Computed values

- rhombohedral Sc3TiO6 in R-3, No. 148: r²SCAN elongation of the equilibrium shape 1.05, flatness of the equilibrium shape 1, mean surface energy of the equilibrium shape 1.394 J/m², formation energy of a 5 nm particle -3.528 eV per atom
- orthorhombic CsSmSiS4 in P212121, No. 19, interstitial silver (Ag(i)): r2SCAN+rVV10 (remark: 4f moments left out) volume that one added Ag atom takes up 9.5 Å³, change of the cell's net moment with one Ag atom added 0.00 μB
- VNi2Ir in P4/mmm: GGA-PBEsol density 12.68 g/cm³, energy above competing phases 20 meV/atom, states at Fermi level 0.73 per eV per atom
- orthorhombic NiSe2, (010)-oriented surface: RPBE (remark: on (010), next to Ni) barrier to splitting gaseous CH4 in RPBE 2.27 eV, transition-state energy for splitting CH4 in RPBE 2.27 eV